Crystal  System  Method  Bader charge of the reacting C atom at the transition state [e]  Bader charge of the reacting F atom at the transition state [e]
bare Nb(110) surface  etch step CH3F(g) → CH3 (on 3 Nb) + F (on 3 Nb) (CH3F breaking its C-F bond), 1.23 nm² cell  r²SCAN+rVV10  0.16  -0.73